Compound  Case  Theory  Remark  Mo 3d5/2 binding energy (referenced to the Fermi level, calibrated to one measured line) [eV]  Mo 3d5/2 binding energy shift relative to the substrate peak [eV]  Initial-state component of the Mo 3d5/2 binding energy shift with respect to the substrate line [eV]  Final-state contribution to the Mo 3d5/2 core-level shift relative to the substrate peak [eV]
pristine molybdenum (110) substrate  surface Mo atom (bonded to H and 10 Mo, and to Al of the adsorbate; level with the adsorbate-free surface's top heavy atom; one of 3 alike) beside intact adsorbed AlH3(NMe3), surface coverage 0.89 nm⁻²  r2SCAN ΔSCF on r2SCAN+rVV10 geometries  its lab check passed, but had no case like this; at best metastable, as a reacted form is lower  227.63  -0.27  -0.21  -0.06